Simulation summary

When Mg$_{4}$SnGeO$_{8}$ (F$\bar{4}$3m) is calculated with PBEsol+D3(BJ), the Mg$_{2}$GeO$_{4}$–Mg$_{2}$SnO$_{4}$ mixing energy (Fd$\bar{3}$m endmembers as reference) is 10.02 meV atom⁻¹.